At the r2SCAN+rVV10 level, Y(CO$_{3}$)(OH)·H$_{2}$O (space group No. 36) shows a volume of 9.0 Å³ per atom. At the r²SCAN level, ordered Rb$_{0.5}$Li$_{0.5}$FeO$_{2}$ (space group No. 28) shows a volume of 14.9 Å³ per atom.